Computed values

Y(Hf) in HfO2 (Pca2_1, No. 29) (energetically preferred configuration in each charge state) was studied in HSE06 (remark: not checked against measurements), where its formation energy relative to the unstrained crystal at -1.5% hydrostatic volume strain, charge -1, Fermi energy at the valence band edge equals 153 meV, its formation energy relative to the unstrained crystal at +1.5% hydrostatic volume strain, charge -1, Fermi energy at the valence band edge equals -143 meV, its ΔE_form (-2% biaxial strain, (001) plane, q = -1, E_F at VBM) equals 245 meV, its ΔE_form (+2% biaxial strain, (001) plane, q = -1, E_F at VBM) equals -229 meV, its change in defect formation energy at -1% strain under uniaxial stress along [100], charge state -1, Fermi level at the VBM equals 16 meV and its change in defect formation energy at +1% strain under uniaxial stress along [100], charge state -1, Fermi level at the VBM equals -13 meV.
Within HSE06 ΔSCF, a Si atom (bonded to 1 H at 1.60 Å and 3 Si at 2.33 to 2.35 Å; bonded to the added H; 7.0 Å into the Si from the Si/SiO2 interface at the channel's lower face) at interstitial H (charge +1; 7.8 Å into the Si from the Si/SiO2 interface at the channel's lower face) in a stack of HfO2/SiO2/Si(001) (remark: atoms' shifts narrowly missed their lab check; one small model of the interface; the frozen core made Si's shifts 12% too large in test molecules) is found to have a BE(Si 2p) − mean BE(Si 2p inside defect-free Si) of 1.08 eV.
Within PBEsol ΔSCF on r2SCAN+rVV10 geometries, a surface Rh atom (bonded to H and 9 Rh, and to C of the adsorbate; 0.1 Å above the adsorbate-free surface's top heavy atom) beside reacted AlMe2Cl (split into CH3AlCl (on Rh) and CH3 (on Rh)) on adsorbate-free Rh (111) facet (adsorbate coverage of 1.01 per nm²) (remark: its lab check passed, but had no case like this; other products may be lower) is found to have a Rh 3d5/2 core-level binding energy (CLBE, Fermi-level reference, aligned to one measured peak) of 307.06 eV and a Rh 3d5/2 BE shift from the substrate signal of -0.16 eV.
Within ωB97M-V//ωB97X-D3(BJ), the gas-phase dissociative electron attachment e⁻ + Ru(tBu-dad) → Ru + tBu-dad⁻ (tBu-dad: 1,4-di-tert-butyl-1,4-diazabutadiene) (remark: not checked against measurements; a ground state's spin is unsure; an atom's spin-orbit lowering may be too small) is found to have an E_th (thermochemical, 0 K) of 2.13 eV.
Within r2SCAN, an O atom (bonded to 4 In; 3.14 Å from the defect) at an O vacancy holding one H (charge +1; as H on metal; the missing O was bonded to 3 In; nearest metals In at 2.0 Å, In at 2.2 Å, In at 2.5 Å, In at 3.2 Å and In at 3.7 Å) in non-crystalline In2O3 (remark: not checked against measurements; a learned potential made the glass; without the cell's charged background, about 0.2 eV higher per unit of positive charge; with the core hole its sign may differ) is found to have an initial-state oxygen 1s core-electron binding energy minus its mean value in the film without defects of 0.53 eV and an O 1s binding energy shift in the initial-state approximation, relative to the same atom without the defect of 0.00 eV.
Ca+Ta co-substituted rocksalt GaN (cation-site fractions: 25% Ca, 12.5% Ta) (zero stress, one Ga30Ca12Ta6N48 special quasirandom structure (SQS)) was studied in PBEsol (remark: not checked against measurements), where its a equals 4.519 Å.
an O vacancy near the interface of amorphous Al2O3 on bixbyite In2O3(001) (4.7 Å into the bixbyite In2O3 from interface 1, at a site bonded to 4 In) was studied in HSE06 (remark: one site in one model), where its total spin magnetic moment (q = +1) equals 1 μ_B, its d_min(In–In) across the vacancy, q = +1 equals 3.46 Å and its largest Hirshfeld atomic magnetic moment, on In, in charge state +1 equals 0.13 μ_B.
Within r2SCAN molecular dynamics, the recoil ejection of Cl from the surface of Cl-modified (100) Si (2×1 reconstruction, starting termination of 1 OH + 1 H per dimer, OH on one side of the row only, 3.4 Cl-for-OH substitutions per nm²) (outermost Cl atom with 1 Cl-Si bond to the surface, 5.035 eV recoil along the outward surface normal, 1.18 nm² cell, 0 K, single trajectory) is found to have a Cl restoring force (t = 10.18 fs) of 2.63 eV/Å, a Cl restoring force (t = 22.53 fs) of 2.33 eV/Å, a Cl restoring force (t = 37.93 fs) of 1.82 eV/Å, a Cl restoring force (t = 55.53 fs) of 1.07 eV/Å, a Cl restoring force (t = 79.73 fs) of 0.43 eV/Å and a Cl restoring force (t = 108.33 fs) of 0.19 eV/Å.
a single H atom inserted into amorphous TiSi (avg. over cells, lowest-energy site occupancy 1/2, equilibrium with H2 (ideal gas)) was studied in PBEsol on rescaled r2SCAN geometries (remark: not checked against measurements; a learned potential made the glass), where its log₁₀ P (gas pressure P in bar) at 25 °C equals -13.5, its log₁₀ P (gas pressure P in bar) at 100 °C equals -9.4 and its log₁₀ P (gas pressure P in bar) at 400 °C equals -2.0.
the surface reaction Al(N(CH3)2)2Cl(ads) → Al(N(CH3)2)2(ads) + Cl(ads) on Al3Ti(110) with Al termination was studied in RPBE//rev-vdW-DF2 (remark: this method puts whole depositions too far uphill), where its ΔE_rxn (species adsorbed separately) equals 0.15 eV.
Within RPBE-D3//r2SCAN+rVV10, (benzene)(1,3-cyclohexadiene)ruthenium adsorbed on amorphous SiO2 with 4.1 F per nm² (molecular adsorption, coverage 0.69 nm⁻²) (remark: not checked against measurements; one small patch, and a learned potential made the glass; the surface is metastable, as it has a lower form) is found to have a binding energy to the surface (negative if bound) of -0.64 eV.
the gas-phase reaction Al(N(CH3)2)(C2H5)2 → AlH(C2H5)2 + CH3NCH2 was studied in transition-state theory on ωB97M-V//PBE0-D3(BJ) with Lindemann falloff (remark: this method missed its lab check on main-group rates; the saddle lies below the separated products), where its log10 of the rate coefficient in s⁻¹ at 300 °C with N2 as bath gas at 100 Pa equals -2.0.
polar orthorhombic Hf0.5Zr0.5O2 (space group 29) with cation-site Dy at 18.8% and compensating O vacancies on 4.69% of the O sublattice (fully relaxed, one Hf13Zr13Dy6O61 special quasirandom structure (SQS), single-domain, x_1 along the long axis and x_3 along P, with P referenced to fluorite) was studied in r2SCAN (remark: not checked against measurements; the polar phase is strongly distorted; a more distorted form of the stress-free polar phase is lower; functionals disagree widely), where its piezoelectric coefficient e33 equals -0.31 C/m².
Within transition-state theory on r2SCAN-D4//PBE0-D3(BJ), the gas-phase reaction AlH2(OtBu) → AlH + tBuOH (remark: not checked against measurements) is found to have a log10 of the high-pressure-limit rate constant in s⁻¹ at 200 °C of -17.2, a log10 of the high-pressure-limit rate constant in s⁻¹ at 300 °C of -11.8 and a log10 of the high-pressure-limit rate constant in s⁻¹ at 400 °C of -8.0.
Within r2SCAN with HSE06 band edges, Na(Si) in 4H-SiC (at the 2a Wyckoff position with 4 C nearest neighbours, average distance 1.88 Å) (remark: the host's gap may be too narrow) is found to have a (−/0) acceptor level above the valence band of 1.62 eV, a (−/0) acceptor level below the conduction band of 1.52 eV, a (2−/−) double acceptor level above the valence band of 2.05 eV and a (2−/−) double acceptor level below the conduction band of 1.09 eV.
cation-deficient wurtzite AlN with 2.08% of cation sites vacant to compensate Si on 6.25% of cation sites ((0001) thin film under +1% biaxial strain, one quasirandom Al44Si3N48 supercell) was studied in r2SCAN+rVV10, where its crystallographic density equals 3.219 g cm⁻³, its effective polar phonon frequency for E ⊥ c equals 654 cm^-1 and its effective frequency of polar phonons polarised along c equals 602 cm^-1.
Within PBEsol + Boltzmann transport with a constant relaxation time, Y2Pd2In (P4/mbm, No. 127) (cell and coordinates from the r²SCAN meta-GGA) (remark: the same calculation in r2SCAN missed its lab check on Hall coefficients for a constant mean free path; a component's sign depends on the scattering that is assumed) is found to have a low-field ordinary Hall constant at 295 K for a field applied along the a direction (positive if hole-like) of -0.313 ×10⁻¹⁰ m³/C, an ordinary Hall resistivity per unit field ρ_H/B at 295 K for weak B along c (negative for electron-like conduction) of -3.06 ×10⁻¹⁰ m³/C and a direction-averaged ordinary low-field Hall coefficient R_H at 295 K (negative for electrons) of -1.23 ×10⁻¹⁰ m³/C.
Within HSE06 + transition-state theory with r2SCAN prefactors, interstitial H in amorphous Ga-Zn oxide (Ga:Zn = 5:1) (remark: a learned potential made the glass; the activation energy is too high, to judge by measurements) is found to have a std. dev. over samples of the defect's diffusion activation energy, q = +1, 100–400 °C of 0.31 eV.
An O atom (bonded to 1 Ga and 2 Zn at 1.83 to 1.91 Å) in amorphous InGaZnO4 (cooled at 270 K/ps) (defect-free, quenched sample 3) was studied in LAK on r2SCAN geometries (remark: such values missed their lab check; a learned potential made the glass), where its nuclear quadrupole coupling constant C_Q of ¹⁷O equals 4.88 MHz.
Within r2SCAN, Ti substituting for Si at the coincidence interface of C54 TiSi2(001) with Si-terminated 3C-SiC(111) (one antisite atom per 0.59 nm², matched at 3:7 surface cells, rotated by 10.7°, SiC strained by 1.6% and 1%, with a the shortest axis and c the longest) (remark: not checked against measurements; an idealized interface, with no sites tried inside the SiC) is found to have an E_seg^FS, antisite from bulk TiSi2 to the TiSi2 fracture surface (negative = binding) of -1.67 eV.
An F atom (bonded to C, and to Ru of the surface) of intact adsorbed CH3F on adsorbate-free Ru (0001) facet (adsorbate coverage of 0.99 per nm²) was studied in PBEsol ΔSCF on r2SCAN+rVV10 geometries (remark: not checked against measurements), where its ΔE_B(F 1s) relative to C-bonded F in CH3F gas with the surface's pre-adsorption work function added equals -1.53 eV.
The mean line of the regular Mo atoms inside the electrode in a stack of monoclinic HfO2(010) between Mo(110) electrodes was studied in LAK ΔSCF on r2SCAN geometries (remark: one small model of the interface), where its Mo 3d5/2 core-electron binding energy (CEBE) from the Fermi level, with one-line calibration to experiment equals 228.18 eV.
Within RPBE + transition-state theory with r2SCAN vibrations, the Si vacancy on Si/Ti-terminated C49 TiSi2(001) (ideal cut) (remark: the same calculation in r2SCAN missed its lab check on pure metals' adatoms; this ideal face wouldn't be stable in equilibrium) is found to have a log10 of the defect diffusion coefficient in cm²/s at 300 °C perpendicular to [100] of -18.2, a log10 of the mass-transfer surface diffusivity δ_s·D_s in cm^3/s across [100] at 100 °C, stoichiometric composition of -47.0, a log10 of the mass-transfer surface diffusivity δ_s·D_s in cm^3/s across [100] at 300 °C, stoichiometric composition of -33.8 and a log10 of the mass-transfer surface diffusivity δ_s·D_s in cm^3/s across [100] at 400 °C, stoichiometric composition of -30.1.
A Zn atom (neighbours O at 1.88, 1.90 and 1.90 Å; nearest metal Zn at 2.90 Å; 2.54 Å from the defect) at an O vacancy (charge +2; the missing O was bonded to 2 In and 2 Zn; nearest metals In at 2.4 Å, Zn at 2.5 Å, Zn at 2.5 Å, In at 2.7 Å and Zn at 3.0 Å) in non-crystalline In–Ga–Zn oxide with [In]:[Ga]:[Zn] = 5:1:3 was studied in HSE06 ΔSCF on r2SCAN geometries (remark: not checked against measurements; a learned potential made the glass; without the cell's charged background, about 0.2 eV higher per unit of positive charge), where its E_B(Zn 2p) − ⟨E_B(Zn 2p, defect-free film)⟩ equals 0.88 eV.
Within BEEF-vdW on rescaled rev-vdW-DF2 geometries, Ga substituting for one Ta atom at a depth of 4.0 Å in Al-terminated Al3Ta(110) (Ga does not stay on-site when relaxed) (remark: the same calculation in rev-vdW-DF2 missed its lab check on pure metals) is found to have a ΔE_sub (Ga from GaH3(g) − 3/2 H2(g), Ta to Ta(s)) of 0.72 eV.
the gas-phase TS for protolytic formation of SiH2ClOCHO from SiH2Cl2 and HCOOH with release of HCl (reaction path with 2S+1 = 1) was studied in ωB97X-D3(BJ), where its absolute frequency of the imaginary mode equals 148 cm^-1 and its overall charge on the first reactant's atoms by Hirshfeld (stockholder) partitioning equals -0.24 e.
the reaction Al(dmap)(CH3)2* → Al(CH3)2* + dmap* on Al/Ni-terminated NiAl(110) (dmap: 1-dimethylamino-2-propoxide) was studied in r2SCAN+rVV10//rev-vdW-DF2 (remark: the same calculation in rev-vdW-DF2 missed its lab check; DFT didn't follow the whole path), where its forward barrier E_a,fwd, referenced to the adsorbed reactant equals 1.27 eV and its apparent activation barrier, referenced to the gas-phase reactant equals -0.27 eV.
An F atom (bonded to C; one of 3 alike) of gaseous 2,2,2-trifluoroethanol (CF3CH2OH) (isolated molecule) was studied in r2SCAN on r2SCAN+rVV10 geometries, where its initial-state Bader charge of F (no core hole) equals -0.67 e, its Bader charge on F in the core-hole state, including the charge of the hole equals 0.08 e and its initial-state ΔBE(F 1s) range across like atoms (max − min) equals 0.09 eV.
Within LAK on r2SCAN geometries, W-doped β-Ga2O3 (C2/m, 8.33% of Ga sites substituted, 3.2×10²¹ cm⁻³) (uncharged dopants in a regular array, each next to 6 oxygen atoms, r2SCAN lattice as before doping, mirror-only site symmetry, SOC ignored) (remark: not checked against measurements; one dopant per cell can't show mixed charge states) is found to have a number of free carriers each dopant contributes to the host bands of 0.00.
Within ωB97M-V/SMD//B3LYP-D4, the intermediate in the aqueous oxidation of the Si-Si bond of SiH(OSiH3)2-SiH3 (a cluster model of silicon's native oxide) by H2O2 (3 further explicit waters, etchant at 1 mol/L, multistep oxidation; at this point: adduct) is found to have a Wiberg bond order (WBO) of the silicon–silicon bond to the leaving group of 0.89, a q_IAO(central Si) of 1.19 e and a q_IAO(leaving Si) of 0.30 e.
A Ga atom (with a share of the trapped electrons; neighbours O at 1.82, 1.88 and 1.89 Å; nearest metal Ga at 2.59 Å; 1.58 Å from the defect) at an O vacancy (charge 0; the missing O was bonded to 2 Ga and 1 Zn; nearest metals Ga at 1.4 Å, Ga at 1.6 Å, Zn at 1.7 Å, Zn at 3.3 Å and Zn at 3.4 Å) in amorphous Ga-Zn oxide (Ga:Zn = 1:5) was studied in r2SCAN ΔSCF (remark: not checked against measurements; a learned potential made the glass), where its E_B(Ga 2p) − ⟨E_B(Ga 2p, defect-free film)⟩ equals 0.06 eV.
Within rev-vdW-DF2, AlCpCl2 adsorbed on Al/Co-terminated CoAl(110) is found to have a change in zero-point energy upon adsorption of -0.04 eV, a q_ads (Bader) of -0.79 e, a change in work function due to adsorption of one adsorbate per 0.91 nm² of -0.02 eV and an ω_max of the adsorbate (harmonic) of 3052 cm^-1.